First-principles data

cubic W3Au5 in Im-3m by GGA-PBE (remark: doubtful: the cell and its end members may not have kept one structure) -> energy of mixing from W and Au in the Im-3m structure 714.9 meV/atom
monoclinic CSi2O6 in C2, Vac_Si⁰, 36-site supercell, all Δμ = 0 relative to the elemental phases by MACE-MPA-0+D3(BJ) (machine-learned potential) -> formation energy 14.37 eV
trigonal SnSi2Ge3 (11-20) surface in P3m1, hydrogen-terminated film, 6.1 Å thick by GGA-PBEsol -> surface energy relative to the bulk and H2 molecules 0.272 J/m²
ZrMoIr2Si2 in Pmn21 by DFT-LDA -> density of states within about 0.4 eV of the Fermi level 0.581 states/eV per atom
rhombohedral ordered Ge0.2Si0.8 in R3m by GGA-PBE -> calculated widest gap near the Fermi level 0.541 eV, calculated gap between filled and empty levels 0.541 eV [observed: Ge0.2Si0.8 (alloy, amorphous): optical gap = 1.62 eV (film, hydrogenated (a-Si1-xGex:H), glow discharge)]
SrSi2 in P-3m1, As substituting for Si, 1 in 18 by GGA-PBEsol -> lattice constant a 3.978 Å, lattice constant c 5.008 Å, mean distance from the doped site to its 3 nearest neighbours 2.504 Å, change in volume per atom 0.545 %
rhombohedral MoSTe in R3m by r2SCAN+D3(BJ) -> lattice constant a 3.350 Å, lattice constant c 19.52 Å
rhombohedral ordered Sn1.5Ge1.5N4 in R-3m, N_i⁰, cell size N_atoms = 28 by DFT-LDA -> calculated widest gap near the Fermi level 0.301 eV, calculated gap between filled and empty levels 0.000 eV
trigonal In4ScAlAs5N in P3m1 by PET-MAD-S 1.6 (machine-learned potential) -> formation energy -0.43 eV per atom
TaWS2Te2 in Cm, sheet, 2 layers by rev-vdW-DF2 -> calculated band gap 0.00 eV
BiSbSe3, Vac_Se⁰ (next to 3 Bi and 3 Sb) in a sheet, cell size N_atoms = 35 by r²SCAN (remark: doubtful) -> ionization potential 5.56 eV
Si3C2Ge in I-4m2, (100) surface, 6.5 Å film by GGA-PBEsol -> density of states within about 0.2 eV of the Fermi level 0.205 states/eV per atom